First-principles data

Task: estimate the DFT-PBEsol result for tetragonal ScZrTaO6 (space group P4_2nm, no. 102) (-2.4% (001) biaxial strain) (remark: doubtful: two programs disagree under PBEsol).
Answer: strain-induced change in total energy 15.80 meV per atom

Task: estimate the mTASK result for cubic NbOsSb (space group F-43m, no. 216).
Answer: mh* (harmonic average over directions) 0.492 mₑ

Q: What does DFT-r2SCAN give for monoclinic ordered Cd1.5Zn0.5SnO3 (space group C2, no. 5) (remark: without LO-TO splitting)?
A: The maximum zone-center phonon frequency (no LO-TO splitting) is 559 cm-1.

Task: estimate the r2SCAN+SOC result for In5P2AsSb2 (space group I-4m2).
Answer: formation energy per atom -0.29 eV per atom

Q: What does HISS give for tetragonal Zr2MgIn (space group I4/mmm, no. 139)?
A: The volume per atom is 21.8 Å³/atom.

Task: estimate the DFT-r2SCAN result for trigonal GaAl5N3As3 (space group P3m1, no. 156).
Answer: volume per atom 15.9 Å³/atom

Q: What does DFT-r2SCAN give for orthorhombic Sc2ZrGa (space group Pmmm, no. 47)?
A: The DOS near EF (about ±0.2 eV) is 1.237 states/eV per atom, the average vF is 2.319 10⁵ m/s, the direction-averaged ωp is 3.464 eV and the (ρλ)_avg over directions is 13.39 10⁻¹⁶ Ω m².

Q: What does Stillinger-Weber (force field) give for rhombohedral ordered ZnS0.25Te0.75 (space group R3m, no. 160)?
A: The volume per atom is 26.1 Å³/atom.

Q: What does r2SCAN+D3(BJ)-ATM give for triclinic ordered H2Mg0.5Cd0.5O2 (space group P1, no. 1)?
A: The electron band mass is 0.38 mₑ.

Q: What does DFT (LDA) give for cubic MgNiCuZn (space group F-43m, no. 216)?
A: The incompressibility is 139 GPa.

Q: What does DFT-r2SCAN give for rhombohedral ordered K0.5Na0.5O3At (space group R3, no. 146) (remark: without LO-TO splitting)?
A: The maximum zone-center phonon frequency (no LO-TO splitting) is 717 cm-1.

Q: What does DFT-PBEsol give for rhombohedral ZrGe3Si2N8 (space group R-3m, no. 166) (remark: doubtful)?
A: The one-third of the trace of the high-frequency dielectric tensor is 7.466, the orientation-averaged phonon thermal conductivity at 300 K is 6.236 W m-1 K-1, the lattice thermal conductivity perpendicular to the c axis at 300 K is 5.440 W m-1 K-1, the c-axis lattice thermal conductivity at 300 K is 7.829 W m-1 K-1, the mean κ_lat of the monoisotopic crystal at T = 300 K is 6.329 W m-1 K-1 and the isotropically averaged refractive index n(λ → ∞) is 2.732.